Calculated properties

MS2 predicts that HfPbS3 in Pm-3m has a formation energy of -0.97 eV atom⁻¹.
LDA gives CFN in Imm2 (at 2 GPa) a calculated energy gap of 5.47 eV.
DD-RSH-CAM predicts that C6H2F4O2 in P21/c has a calculated Eg (direct) of 6.631 eV.
r2SCAN gives Li4CdP2 in R-3m a D_calc of 2.525 g/cc, a mean nearest-neighbour (NN) spacing of 2.484 angstrom, a unit cell dimension a of 4.353 angstrom, a unit cell dimension c of 24.30 angstrom and an average distance from the Cd site to its 2 nearest neighbors of 2.400 angstrom.
r²SCAN+SOC gives CdPb2S4Sn in R-3m a calculated energy gap of 0.41 eV.
r2SCAN predicts that FePd3Pt4 in P4/mmm has a bulk modulus K of 221 GPa.
HSE06@PBE predicts that ordered ZnS0.5Se0.5 in Cm (+1% uniaxial strain along [100]) has a calculated Eg (direct) of 2.666 eV.
DD-r²SCANH gives C7H8Se in P21 (at 0.5 GPa) a calculated energy gap of 5.58 eV.
RPA@r²SCAN gives C6GeSi5 in P-4m2 a formation energy of -0.24 eV atom⁻¹.
PBEsol gives CsKZn2As2 in P-3m1 a formation energy of -0.43 eV atom⁻¹.
r2SCAN gives Ge2Mn in I4/mmm a net magnetic moment μ of 0.96 μB per atom.
r2SCAN predicts that Ag3K2LiO8V2 in P-4 (-2% biaxial strain in the (001) plane) (remark: doubtful) has a mh* (harmonic average over directions) of 1.713 m0.
HSE12s gives BiLaMg2O6 in R3 (R3 order with 50% unlike pairs) a calculated energy gap of 2.03 eV.
HSE06 gives Al6LaLuMn2 in Fm-3m an average DOS within approximately ±0.2 eV of the Fermi level of 0.209 states/eV per atom.
HSE06 gives CaRuO4 in I41/amd (-3% biaxial strain in the (001) plane, other dimensions held) a net magnetic moment μ of 0.00 μB per atom.
r2SCAN gives BiCd2O6P in Cmc21 (remark: doubtful: two programs disagree under PBEsol) a mh* (harmonic average over directions) of 3.509 m0.